DFT results

ordered Ta₀.₅Nb₀.₅Mo (space group P4/mmm, #123) by SevenNet-l3i5 (machine-learned potential) → compression modulus 226 GPa